Calculated properties

Formula, Space group, System, Functional, Remark, Result
polar Pca2₁ phase of Hf0.5Zr0.5O2 with 6.25 cat.% Sc and compensating vacancies on 1.56% of O sites, -, "(111) film, equibiaxial strain 0%, one SQS realization (Hf15Zr15Sc2O63), lowest unconstrained path found for polarization switching in 32 f.u.", HSE06 on r²SCAN+rVV10 geometries, -, calculated bandgap (at the transition state) 5.47 eV
pristine W(110) compared to a-SiO2 with a surface OH density of 4.1 per nm², -, "initial uptake of trimethylaluminium after the inhibitor (dimethylamino)trimethylsilane (100 Pa; a full layer wherever it stays), at 10 Pa precursor", transition-state theory on r²SCAN+rVV10 (no better than guessing on published processes), "this method missed its lab check on sticking probabilities; first steps on ideal surfaces, not a film's selectivity; one patch of a glass that a learned potential made; the limits are for a further step that takes 1 s or no time; the slab has a lower form; this approach missed its lab check on selectivity; uptake on SiO2 is rough; uptake on W(110) is rough", "lower bound on log10 of the ratio of uptake rates, W(110) to SiO2, at 250 °C 9.2; upper bound of log_10(r_W(110)/r_SiO2), r = uptake rate, at 250 °C 12.2"
"SiO2/4H-SiC (polar faces, model 2)", -, "C atom (bonded to 1 C at 1.69 Å and 3 Si at 1.90 to 1.91 Å; 0.0 Å from the defect's centre; at the interface at the Si face (0001) of 4H-SiC) at a C dangling bond (backed by three Si, a C adatom over a second-layer C) (charge +1; at the interface at the Si face (0001) of 4H-SiC) in a stack", PBEsol ΔSCF on HSE06 geometries, atoms' shifts narrowly missed their lab check; one small model of the interface, "C 1s core-level shift (CLS) referenced to the average binding energy inside the 4H-SiC with the defect absent 2.03 eV; C 1s core-level shift in the initial-state approximation, relative to the average for atoms inside the 4H-SiC in the absence of the defect 2.34 eV; core-hole relaxation contribution to the C 1s chemical shift vs. the defect-free 4H-SiC interior average -0.31 eV"
bare silicon (001) surface with a 2×1 reconstruction, -, "band of the antisymmetric Si-Cl stretch of Cl bonded to Si (one mode per cell) at the reacting site after the step SiH2Cl2(g) → SiHCl2* + H* (at the two atoms of one dimer (bare Si and bare Ge)), slab model with a cell area of 2.4 nm²", DFT-PBEsol, "not checked against measurements; the product may have lower forms; rough, from few k-points", "infrared band strength per cell, summed over the two in-plane axes 110 km/mol"
"SiH2I2/amorphous SiO2 adsorption system, dried surface with strained, exposed silicon and 1.4 free OH per nm²", -, "coverage 0.69 × 10¹⁴ cm⁻², molecular state", r²SCAN+rVV10, "one small patch, and a learned potential made the glass; the surface is metastable, as it has a lower form; at best metastable, as a reacted form is lower in r2SCAN+rVV10", net charge of the adsorbed species by Bader partitioning 0.07 e; VL shift upon adsorption 0.06 eV
reaction AlCpCl2* → AlCl2* + (Cp)* on Al-terminated RuAl(100), -, -, RPBE//rev-vdW-DF2, this method puts whole depositions too far uphill, ΔEr (each adsorbed species calculated separately) 0.28 eV
MoSSe/MoSe2 heterobilayer with AbA CbC stacking (top layer S-Mo-Se from the bottom up), -, "sites labeled bottom to top, uppercase for anions and lowercase for cations, strained to the same lattice parameter", r²SCAN+rVV10, not checked against measurements, "energy relative to AbA BaB stacking 14.89 meV per unit cell; vdW gap d_vdW (atomic plane to atomic plane) 3.217 Å; out-of-plane potential difference (top minus bottom, in vacuum) 630.0 mV; interlayer shear phonon frequency with the layers treated as rigid 14.3 cm⁻¹; rigid-layer compressional mode frequency 28.4 cm⁻¹; areal density of electrons transferred from the bottom to the top layer 3.21 ×10¹² cm⁻²"
β-silicon nitride, -, "P incorporated on the Si sublattice next to O incorporated on the N sublattice, -1 charge state, spin-1/2, at the N site with 3 Si neighbors at an average distance of 1.73 Å, near-C1 symmetry", r²SCAN on HSE06 geometries, this charge is never the stable one, total spin population on the N atoms 0.32 electrons; total spin population on the O atoms 0.00 electrons; total spin population on the P atoms 0.57 electrons; total spin population on the Si atoms 0.11 electrons
a-InGaO (In:Ga = 1:2), -, "In atom (with a share of the trapped electrons; neighbours O at 2.14, 2.24, 2.37, 2.41 and 2.47 Å; nearest metal In at 2.72 Å; 2.52 Å from the defect) at an O vacancy holding one H (charge -1; as H on metal; the missing O was bonded to 2 In and 2 Ga; nearest metals Ga at 1.9 Å, Ga at 2.4 Å, In at 2.5 Å, In at 2.6 Å and In at 2.7 Å)", DFT-r2SCAN, "not checked against measurements; a learned potential made the glass; metals trap two of the electrons, and in HSE06 such forms are almost never as stable as charge +1; without the cell's charged background, about 0.2 eV higher per unit of positive charge; with the core hole its sign may differ", In 1s XPS binding energy shift (initial-state approximation) referenced to the mean of all In sites in the defect-free film 0.54 eV; initial-state In 1s core-level binding energy shift relative to the same atom in the defect-free structure 0.29 eV
nickel monoaluminide, "Pm-3m, #221", "freestanding 1.42 nm (110) film, 7 atomic layers thick, [001] transport direction, T = 300 K", RPBE on rescaled r²SCAN geometries, not checked against measurements, width-normalized ballistic conductance 17.5 G₀/nm; area-specific ballistic conductance G_bal/A 0.942 ×10¹⁵ S/m²; ballistic conductance per unit area relative to bulk 0.976; σ/σ_bulk (same constant τ) 0.779
HBr(ads) → Br(ads) + H(ads) on γ-TiAl(110) (Al-terminated), -, -, optB88-vdW//rev-vdW-DF2, not checked against measurements, ΔEr (each adsorbed species calculated separately) -1.74 eV
H-terminated Ge(100)-(2×1) (one H per dimer atom), -, "band of the bend of GeH bonded to three Ge (6 modes per cell) at the reacting site before the step Ge-H* + MoO2Cl2 → Ge-MoO2Cl* + HCl, slab model with a cell area of 1.3 nm²", r²SCAN+rVV10, "not checked against measurements; this method's intensities are noisy on Si and Ge, and weak ones by twofold or more", "integrated IR absorption intensity per cell, polarised along the surface normal 1.6 km/mol"
amorphous ZrSiO4, -, "reaction Zr-O + H2O → Zr-OH + H-O of one molecule with one Zr-O bond, at one 2.09 Å bond picked for a low transition state, with the attacked Zr bonded to 5 O, and the leaving O to 3 Zr at angles of 98° and 149° to the bond", rev-vdW-DF2 on r²SCAN+rVV10 geometries, "barely checked against measurements; a learned potential made the glass; other bonds change too; probably about 0.2 eV too low, to judge by coupled cluster on molecules; the search is unsure in glasses with a metal; the attacked bond doesn't fully break", reaction barrier measured from the free molecule and the empty glass -0.81 eV; Ea (from the molecule's lowest state next to the bond) 0.33 eV
reaction cyclo[C(CH2CH3)CH2CH2CHCH]* → EtCpH* + H* on Rh(111), -, EtCpH: 1-ethylcyclopentadiene, RPBE//rev-vdW-DF2, not checked against measurements, ΔEr (each adsorbed species calculated separately) -0.27 eV
an isolated pair of neutral B and Hg atoms, -, lowest electronic state found, scalar-relativistic r²SCAN, -, E(HOMO) at a distance of 0.5 Å -4.77 eV; E(HOMO) at a distance of 0.6 Å -5.26 eV; E(HOMO) at a distance of 0.7 Å -4.41 eV; E(HOMO) at a distance of 0.8 Å -4.33 eV; E(HOMO) at a distance of 0.9 Å -4.37 eV; E(HOMO) at a distance of 1 Å -4.46 eV
the reaction SiHI3* → SiHI2* + I* on Si-terminated CoSi2(111), -, -, harmonic transition-state theory on optB88-vdW//rev-vdW-DF2, the same calculation in rev-vdW-DF2 missed its lab check on barriers, "log10 kf(200 °C) in s⁻¹ 7.9; log10 kf(300 °C) in s⁻¹ 8.8; log10 kf(400 °C) in s⁻¹ 9.4; 300 °C reverse rate constant per site at unit coverages, log10(k/s⁻¹) -2.0; log10 of the reactive uptake coefficient per gas-surface collision at T = 300 °C -2.0"